1. a-SiO₂ (4.1 OH/nm²), reaction [C2H3O2]* + MoOF4 → F* + [C2H3O2]MoOF3 at a full inhibitor layer of acetic acid (bound by AcOH + OH* → C2H3O2* + H2O; 3.4 per nm²), surface cell area 1.45 nm²: ωB97M-V//r2SCAN+rVV10 (remark: not checked against measurements; one patch of a glass that a learned potential made; the slab has a lower form) reaction energy from the separated reactants to the adsorbed products -1.12 eV, overall energy change of reaction from isolated reactants to isolated products -0.20 eV
2. isolated Zn⁰–Sb⁰ atom pair, unrestricted formalism, lowest electronic state obtained: scalar-relativistic r2SCAN net unpaired electron count at an internuclear distance of 0.8 Å 1, net unpaired electron count at an internuclear distance of 0.9 Å 1, net unpaired electron count at an internuclear distance of 1 Å 1, net unpaired electron count at an internuclear distance of 1.1 Å 1, net unpaired electron count at an internuclear distance of 1.2 Å 1, net unpaired electron count at an internuclear distance of 1.3 Å 1
3. gas-phase ligand exchange Ni(EtCp)2 + AlH3 → NiH(EtCp) + AlH2(EtCp): ωB97M-V//ωB97X-D3(BJ) (remark: not checked against measurements) enthalpy of the activated complex at 298 K relative to the separated-reactant asymptote (triplet route, elementary step 1 of 2) -9.0 kJ/mol
4. the reaction CH3CH(CH3)NCHCNC(CH2)CH3* → CH3CH(CH2)NCHCNC(CH2)CH3* + H* on Ni-terminated δ-Ni2Si(100) (axes b < a < c): r2SCAN+rVV10//rev-vdW-DF2 (remark: the same calculation in rev-vdW-DF2 missed its lab check) intrinsic activation energy of the surface step, from the adsorbed reactant 0.79 eV
5. non-crystalline In-Zn oxide of metal composition In:Zn = 2:1, O atom (bonded to 3 In and 1 Zn at 2.03 to 2.16 Å), defect-free, melt-quenched sample 1: DFT (r2SCAN) (remark: such values missed their lab check; a learned potential made the glass; the sign means little, as η is near 1) ¹⁷O quadrupolar coupling constant C_Q 3.01 MHz, ηQ 0.99
6. bare Mo(110) surface, surface Mo atom (bonded to 10 Mo, and to Hf of the adsorbate; 0.1 Å below the adsorbate-free surface's top heavy atom) beside intact adsorbed Hf(OMe)4, θ = 0.89 nm⁻²: r2SCAN+rVV10 d_min(Mo–Mo) 2.60 angstrom, max. Mo-Mo bond distance 3.29 angstrom, molybdenum–hafnium bond distance to the adsorbate 2.78 angstrom
7. InGaZnO₄ [P2/m, monoclinic], aluminum substituting for gallium adjacent to a missing oxygen atom, Ga and Zn ordered in rows, charge +2, C1 symmetry, local vibrational mode: the 3rd highest of 4, mostly of atoms other than the defect's Al: HSE06 at r2SCAN's lattice (remark: its lab check passed, but had no case like this; the structure may be metastable in r2SCAN; may lie within the host's longitudinal optical band) harmonic vibrational wavenumber 734 cm^-1
8. β-Si3N4 [P63/m], Se on N's site, in its lowest form at each charge: DD-r2SCAN (remark: not checked against measurements) lowest principal value of the elastic dipole tensor for q = -3, EF = E_VBM (positive = expansive) -5.0 eV, intermediate principal component of the defect elastic dipole in charge state -3, Fermi energy at the valence-band maximum, positive for a defect that expands the host 2.2 eV, largest principal value of the elastic dipole tensor in charge state -3 with the Fermi level at the VBM (positive for lattice expansion) 25.8 eV